Simulation summary

We ran DFT-r2SCAN on Cl substituting for Fe (site 2 of 2) in 6H-BaFeO3 in P63/mmc (1 in 6) and found that its density of states within about 0.4 eV of the Fermi level is 0.245 states/eV per atom, its spin polarisation near the Fermi level is 8.70 %, its net spin moment of the cell is 19.56 μB and its largest spin moment on one atom is 3.843 μB.

When a neutral Ge-site vacancy (V_{Ge}) in Ba2CuGeSi2 in Fmmm (24-atom supercell) is calculated with DFT-r2SCAN, the density of states within about 0.4 eV of the Fermi level is 0.382 states/eV per atom.

When a neutral Mg antisite on the Sb site (Mg_{Sb}) in Mg7Sb in P-6m2 (48-atom supercell) is calculated with r²SCAN+D3(BJ) (remark: doubtful), the density of states within about 0.4 eV of the Fermi level is 0.398 states/eV per atom.

When a S-on-O substitution (S_{O}) in rutile vanadium dioxide in P4_2/mnm (1 out of 16) is calculated with EV93, the density of states within about 0.4 eV of the Fermi level is 0.359 states/eV per atom, the spin polarisation near the Fermi level is 94.60 %, the net spin moment of the cell is 7.995 μB and the largest spin moment on one atom is 1.378 μB.

When zirconium monosulfide in P4/nmm is calculated with DFT-HSE06, the density of states within about 0.4 eV of the Fermi level is 0.464 states/eV per atom.

When AgCu4 in C2/m is calculated with DFT-HSE06, the density of states within about 0.4 eV of the Fermi level is 0.210 states/eV per atom.

We ran WC on chrome carbide in Cmcm and found that its density of states within about 0.4 eV of the Fermi level is 0.772 states/eV per atom.

When Ca2TiPt3Si4 in P-4m2 is calculated with DFT-HSE06, the density of states within about 0.4 eV of the Fermi level is 0.374 states/eV per atom.

When Te substituting for Se (3-fold site) in LaZr4Se8 in R-3m (1 in 16) is calculated with DFT-r2SCAN, the density of states within about 0.4 eV of the Fermi level is 0.429 states/eV per atom.

We ran DFT-HSE06 on a H-on-O substitution (H_{O}) (4-fold site) in NiCu3O6 in Cmmm (1 out of 18) and found that its density of states within about 0.4 eV of the Fermi level is 0.064 states/eV per atom, its spin polarisation near the Fermi level is -71.17 %, its net spin moment of the cell is 10 μB and its largest spin moment on one atom is 1.067 μB.

We ran optB88-vdW on CaRuPtSi2 in I-4m2 and found that its density of states within about 0.4 eV of the Fermi level is 0.343 states/eV per atom.

When Rb substituting for Ba in BaTeSe2 in P4mm (1 in 8) is calculated with HSEsol, the density of states within about 0.4 eV of the Fermi level is 0.192 states/eV per atom.

We ran MS-B86bl on NbMoAlC in P63mc and found that its density of states within about 0.4 eV of the Fermi level is 0.445 states/eV per atom.

When Sc2ZnAl3 in P6_3/mmc is calculated with DFT-PBEsol, the density of states within about 0.4 eV of the Fermi level is 0.697 states/eV per atom, the shear modulus (Hill average) is 66.50 GPa, the Young's modulus (Hill average) is 160.6 GPa, the elastic constant C11 is 188.0 GPa, the elastic constant C12 is 46.72 GPa and the elastic constant C13 is 46.16 GPa.

We ran rVV10 on a neutral Ta-site vacancy (V_{Ta}) in TaWS4 in R3m (24-atom supercell) and found that its density of states within about 0.4 eV of the Fermi level is 0.305 states/eV per atom.

When ZrV2Mn in Immm is calculated with DFT-r2SCAN, the density of states within about 0.4 eV of the Fermi level is 1.000 states/eV per atom, the shear modulus (Hill average) is 38.67 GPa, the Young's modulus (Hill average) is 107.7 GPa, the Poisson's ratio (Hill average) is 0.393, the longitudinal speed of sound in a polycrystal is 5.592 km/s and the transverse speed of sound in a polycrystal is 2.349 km/s.